{"compound": "Zn2Y2Ca", "system": "(100) thin film, thickness t ≈ 12 Å (ordered-cell indices)", "method": "hybrid DFT (HSE06)", "electronic DOS in a window of about ±0.2 eV centered on the Fermi energy [states/eV per atom]": 0.713}